Computed values

## BaPd2Sb2 in I4/mmm, neutral vacancy on the Sb sublattice (V_Sb), Sb-rich
DFT (r2SCAN) results
formation energy: 2.0 eV

## CaSn4Te5 in R-3m
hybrid DFT (HSE06) results
calculated band-gap energy: 0.6 eV

## stannite Cu2CdGeSe4 in I-42m, no spin
r²SCAN+rVV10 results
atomic volume: 23 Å3/atom

## V2WRe (210) surface in Fm-3m
DFT (r2SCAN) results
E_vac − EF: 4.2 eV